Formula  Symmetry  Method  Formation enthalpy [eV per atom]
Mg₂Y₃In  P3̄m1, no. 164  PBEsol  -0.3
Fr₃AtI₂Br₃Cl₃  Cm, no. 8  r2SCAN  -1.3